| Formula | Space group | Theory | Result |
|---|---|---|---|
| La2Ru2Al3 | C2/m | r²SCAN | electron occupation of the 3p subshell per aluminum atom 2.0; barycentre of the filled part of the Al 3p band referenced to the Fermi energy -2.82 eV |
| Y3Fe2Ge4 | C2/m | r²SCAN | electron occupation of the 4d subshell per yttrium atom 2.2; barycentre of the filled part of the Y 4d band referenced to the Fermi energy -2.59 eV; electron occupation of the 3d subshell per iron atom 6.8; barycentre of the filled part of the Fe 3d band referenced to the Fermi energy -2.50 eV; electron occupation of the 4s subshell per germanium atom 1.4; barycentre of the filled part of the Ge 4s band referenced to the Fermi energy -9.01 eV |
| CaHgO2 | R-3m | r²SCAN | electron occupation of the 5d subshell per mercury atom 9.6; band center ε_5d − E<sub>VBM</sub> of occupied Hg states -6.26 eV; electron occupation of the 2p subshell per oxygen atom 5.2; band center ε_2p − E<sub>VBM</sub> of occupied O states -1.59 eV |
| Li4PtRuO6 | C2 | r²SCAN | electron occupation of the 5d subshell per platinum atom 7.7; band center ε_5d − E<sub>VBM</sub> of occupied Pt states -4.75 eV; electron occupation of the 4d subshell per ruthenium atom 5.9; band center ε_4d − E<sub>VBM</sub> of occupied Ru states -3.88 eV; electron occupation of the 2p subshell per oxygen atom 5.0; band center ε_2p − E<sub>VBM</sub> of occupied O states -4.41 eV |
| Hf<sub>3</sub>Pd<sub>2</sub>Zn | P4mm, No. 99 | r²SCAN | electron occupation of the 5d subshell per hafnium atom 3.1; barycentre of the filled part of the Hf 5d band referenced to the Fermi energy -1.95 eV; electron occupation of the 4d subshell per palladium atom 9.3; barycentre of the filled part of the Pd 4d band referenced to the Fermi energy -3.72 eV; electron occupation of the 3d subshell per zinc atom 9.9; barycentre of the filled part of the Zn 3d band referenced to the Fermi energy -7.53 eV |
| ZrV<sub>6</sub>Sn<sub>6</sub> | P6/mmm, No. 191 | r²SCAN | electron occupation of the 4d subshell per zirconium atom 3.2; barycentre of the filled part of the Zr 4d band referenced to the Fermi energy -2.00 eV; electron occupation of the 3d subshell per vanadium atom 4.0; barycentre of the filled part of the V 3d band referenced to the Fermi energy -1.66 eV; electron occupation of the 5s subshell per tin atom 1.4; barycentre of the filled part of the Sn 5s band referenced to the Fermi energy -7.83 eV |
| InGa6Al | P4/mmm | r²SCAN | electron occupation of the 5s subshell per indium atom 1.1; barycentre of the filled part of the In 5s band referenced to the Fermi energy -4.76 eV; electron occupation of the 5p subshell per indium atom 1.7; barycentre of the filled part of the In 5p band referenced to the Fermi energy -4.52 eV; electron occupation of the 4s subshell per gallium atom 1.2; barycentre of the filled part of the Ga 4s band referenced to the Fermi energy -5.24 eV |
| cadmium sulfite | P2₁/c | r²SCAN | electron occupation of the 4d subshell per cadmium atom 10; band center ε_4d − E<sub>VBM</sub> of occupied Cd states -6.98 eV; electron occupation of the 3p subshell per sulfur atom 2.1; band center ε_3p − E<sub>VBM</sub> of occupied S states -5.46 eV; electron occupation of the 2p subshell per oxygen atom 5.0; band center ε_2p − E<sub>VBM</sub> of occupied O states -3.75 eV |
| Sc5SnBi4 | I4/m | r2SCAN+rVV10 | electron occupation of the 6s subshell per bismuth atom 1.7; barycentre of the filled part of the Bi 6s band referenced to the Fermi energy -10.68 eV; electron occupation of the 6p subshell per bismuth atom 3.9; barycentre of the filled part of the Bi 6p band referenced to the Fermi energy -2.15 eV |
| Ba<sub>4</sub>AsSe<sub>3</sub> | I4/mmm, No. 139 | r2SCAN+rVV10 | electron occupation of the 5p subshell per barium atom 6.0; barycentre of the filled part of the Ba 5p band referenced to the Fermi energy -12.41 eV; electron occupation of the 4s subshell per arsenic atom 1.8; barycentre of the filled part of the As 4s band referenced to the Fermi energy -8.85 eV; electron occupation of the 4p subshell per arsenic atom 4.5; barycentre of the filled part of the As 4p band referenced to the Fermi energy -0.61 eV |
| Mg<sub>7</sub>In<sub>12</sub>Sn | R-3, No. 148 | r²SCAN | electron occupation of the 5s subshell per indium atom 1.4; barycentre of the filled part of the In 5s band referenced to the Fermi energy -5.03 eV; electron occupation of the 5p subshell per indium atom 2.2; barycentre of the filled part of the In 5p band referenced to the Fermi energy -3.20 eV; electron occupation of the 5s subshell per tin atom 1.7; barycentre of the filled part of the Sn 5s band referenced to the Fermi energy -7.10 eV |
| YBiCr<sub>2</sub>O<sub>8</sub> | F222, No. 22 | r2SCAN+U | electron occupation of the 4d subshell per yttrium atom 1.1; band center ε_4d − E<sub>VBM</sub> of occupied Y states -4.82 eV; electron occupation of the 6s subshell per bismuth atom 1.8; band center ε_6s − E<sub>VBM</sub> of occupied Bi states -9.18 eV; electron occupation of the 6p subshell per bismuth atom 1.1; band center ε_6p − E<sub>VBM</sub> of occupied Bi states -5.87 eV |
| BaSc4In5 | P4/mmm | r²SCAN | electron occupation of the 5p subshell per indium atom 2.5; barycentre of the filled part of the In 5p band referenced to the Fermi energy -2.42 eV |
| FeCo<sub>7</sub> | P4/mmm, No. 123 | r²SCAN | electron occupation of the 3d subshell per iron atom 6.7; barycentre of the filled part of the Fe 3d band referenced to the Fermi energy -3.07 eV; electron occupation of the 3d subshell per cobalt atom 7.8; barycentre of the filled part of the Co 3d band referenced to the Fermi energy -2.85 eV |
| BaSr<sub>6</sub>Mg<sub>6</sub> | Immm, No. 71 | r²SCAN | electron occupation of the 5p subshell per barium atom 6.0; barycentre of the filled part of the Ba 5p band referenced to the Fermi energy -14.74 eV |
| K<sub>14</sub>ZnGe<sub>16</sub> | Pmn2<sub>1</sub>, No. 31 | r²SCAN | electron occupation of the 4p subshell per germanium atom 3.0; band center ε_4p − E<sub>VBM</sub> of occupied Ge states -1.69 eV |